With r2SCAN, we obtain for a neutral vacant Ba site (site 1 of 2) in Ba2SrCaO4 (P2/m) (32-atom supercell, referenced to the pure elements) a defect formation energy of 6.51 eV.
With r2SCAN, we obtain for MnCo3Ga2 (Cmmm) (remark: doubtful; without LO-TO splitting) a highest Γ-point phonon frequency of 295 cm-1.
With mBEEF, we obtain for the (111) surface of La6In2N (Fm-3m) (17.5 Å film) (remark: doubtful: it includes the strain energy of another functional's geometry) a surface energy of 0.71 J/m^2.
Calculations on the (110) Sc5Ni4Zn surface (P4/mmm) (film 8.9 angstroms in thickness) with EV93 yield a vacuum work function of 3.10 eV.
With PBEsol, we obtain for BeZnCd4Te6 (Cm) a theoretical electronic band gap of 1.14 eV.
With optB88-vdW, we obtain for the (100) Zr2Rh2In surface (P4/mbm) (film 11.2 angstroms in thickness) a density of electronic states g(E) within roughly 0.2 eV on either side of the Fermi level of 0.582 states/eV per atom.
With PBEsol, we obtain for Sn2Ge6S4Te3Se (Cm) a formation energy from the elements of -0.24 eV/atom.
Calculations on the (10-10) surface of Sr2Ni3 (P-3m1) (10.5 Å film) with WC (remark: doubtful: the cells may be in different spin or electronic states, so their differences needn't come from the stated change) yield a density of electronic states g(E) within roughly 0.2 eV on either side of the Fermi level of 1.161 states/eV per atom.
Calculations on the (001) ZnTiO3 surface (P-1) (film 10.0 angstroms in thickness) with HSE06 yield a surface energy of 0.57 J/m^2.
Calculations on a Cs substitutional on K (next to 4 F and 2 H) in K2HF (P4/mmm) (1-in-16 replacement) with HSE06 yield a theoretical max. energy gap near EF of 4.890 eV and a theoretical energy gap between occupied and unoccupied states of 4.890 eV.
Calculations on the (110) MgSn2Sb2 surface (Cmc21) (film 9.1 angstroms in thickness) with HSE03 (remark: doubtful: this k-mesh is coarse for a metal) yield an EA of 4.00 eV.
With PBEsol, we obtain for the neutral O interstitial in PtNi2Cu3 (Cm) (simulation box of 36 atoms) a density of electronic states g(E) within roughly 0.4 eV on either side of the Fermi level of 1.062 states/eV per atom.
With HSE06, we obtain for a neutral Ge-on-Ta antisite defect (14-fold site) in Hf2Ta3Ge4 (P21/c) (36-atom supercell, referenced to the pure elements) (remark: doubtful: it includes the strain energy of another functional's geometry) a defect formation energy of 4.23 eV.
With MS1, we obtain for BaSrFe2Rh2P4 (C222) a density of electronic states g(E) within roughly 0.4 eV on either side of the Fermi level of 0.374 states/eV per atom.
Calculations on the (010) surface of Rb2AgTaS4 (Fddd) (10.1 Å film) with r2SCAN yield a theoretical direct band gap of 1.959 eV.
With PBEsol, we obtain for HfW2TiO8 (Immm) a density of electronic states g(E) within roughly 0.4 eV on either side of the Fermi level of 0.346 states/eV per atom.